First-principles data

PdNiAu6 [I4/mmm], (100) surface, 4.0 Å film
functional: EAM (force field)
specific surface energy: 1.16 J/m2

tetragonal Nb2BiYO8 [I-4, No. 82]
functional: SCAN+rVV10
orientationally averaged effective hole mass (harmonic average): 1.607 m₀

orthorhombic LaSeCl(100) surface [Pnma, No. 62], 7.5 Å thin film
functional: DFT-LDA
ionization potential: 5.84 eV

cubic NpO [Fm-3m, No. 225]
functional: DFT (r2SCAN)
remark: doubtful
electronic DOS in a window of about ±0.4 eV centered on the Fermi energy: 0.856 states/eV per atom
spin polarization around the Fermi energy: 42.27 %

monoclinic InAgSeSO8 [Cm, No. 8]
functional: DFT (PBEsol)
E_f: -1.05 eV/atom

Ba3HfTi2O9 [P-3m1], Ni substituting for Ti, 1 in 4
functional: hybrid DFT (HSE06)
energy of substitution: 8.84 eV

tetragonal Al3Co4Fe(110) surface [P4/mmm, No. 123], 4.0 Å thin film
functional: PBEsol+DMFT
largest long-lived d-shell local moment in the paramagnetic state: 2.418 Bohr magnetons
largest instantaneous d-shell moment m_inst: 2.679 Bohr magnetons

orthorhombic HfSc2S4 [Cmmm, No. 65], neutral Sc monovacancy (V_Sc), supercell of 28 atoms
functional: vdW-DF-C09
electronic DOS in a window of about ±0.4 eV centered on the Fermi energy: 0.346 states/eV per atom

TlF, (010) film, about 9 Å thick, with K for the outermost Tl
functional: rVV10
ionization potential: 4.90 eV

tetragonal Pt2BaP2 [I4/mmm, No. 139], neutral P antisite on the Pt site (P_Pt), supercell of 25 atoms
functional: DFT (r2SCAN)
electronic DOS in a window of about ±0.4 eV centered on the Fermi energy: 0.336 states/eV per atom

monoclinic PtNi3Co2Si6 [Pm, No. 6]
functional: DFT (r2SCAN)
average distance from Ni to its 6 nearest neighbors: 2.379 Å
average distance from Pt to its 6 nearest neighbors: 2.465 Å

triclinic SiSSe [P-1, No. 2], O-on-S substitution (O_S), 1 in every 12 substituted
functional: rVV10
calculated largest eigenvalue gap in the neighborhood of the Fermi level: 2.441 eV
calculated E_LUMO − E_HOMO: 2.441 eV

GaTi2N MAX phase, Mn-on-Ti substitution (Mn_Ti), 1 in every 16 substituted
functional: DFT (r2SCAN)
energy of substitution: 1.92 eV

orthorhombic AgPdCa [Imma, No. 74]
functional: HSE12
average volume per atom: 20.7 Å^3/atom

orthorhombic Bi2Sb2S3Se3 [Pmc2_1, No. 26], sheet, 1L
functional: r2SCAN+D3(BJ)+SOC
remark: doubtful: this method may have relaxed the cell to another structure than the given one
effective mass of electrons: 0.22 m₀

BiF2Cl, (001) film, roughly 14 angstroms thick, using the ordered phase's crystallographic axes, outermost fluorine atoms replaced by hydrogen
functional: hybrid DFT (HSE06)
calculated direct band gap: 3.352 eV

L12 Ni3Sn [Pm-3m], Zr substituting for Ni, 1 in 24
functional: DFT (r2SCAN)
energy of substitution: 0.20 eV

Be12Mo [I4/mmm], neutral Mo vacancy, 52-atom cell
functional: r2SCAN+SOC
electronic DOS in a window of about ±0.4 eV centered on the Fermi energy: 0.165 states/eV per atom

Pd6ZnIn5 [C2/m], (010) surface, 6.8 Å film
functional: DFT (r2SCAN)
remark: doubtful: the k-mesh, or the interpolation on it, may be too coarse
electronic DOS in a window of about ±0.2 eV centered on the Fermi energy: 0.369 states/eV per atom

monoclinic Zr4Ca3SrO12 [Pm, No. 6]
functional: rSCAN
E_onset (α = 10 μm⁻¹): 4.878 eV
reflectivity at 589 nm: 12.85 %
index of refraction at 589 nm: 2.118
589 nm extinction coefficient: 0.000
index of refraction at 193 nm: 2.483
193 nm extinction coefficient: 1.180

orthorhombic SnSi4C(100) surface [Imm2, No. 44], 7.1 Å thin film
functional: DFT (r2SCAN)
electronic DOS in a window of about ±0.2 eV centered on the Fermi energy: 0.274 states/eV per atom

wurtzite-stannite ZnAg2GeS4(110) surface, 10.2 Å thin film
functional: vdW-DF2
remark: doubtful: it includes the strain energy of another functional's geometry
specific surface energy: 0.31 J/m2

monoclinic Sb2As2Te3 [Pm, No. 6]
functional: r2SCAN+D3(BJ)
electronic DOS in a window of about ±0.4 eV centered on the Fermi energy: 0.162 states/eV per atom

orthorhombic SnMg2Cs4Si [Amm2, No. 38]
functional: SCAN
remark: doubtful: it includes the strain energy of another functional's geometry
energy of mixing ΔE_mix (reference states: Cs2MgSi and Cs2MgSn, both in space group Cmcm): 0.280 meV/atom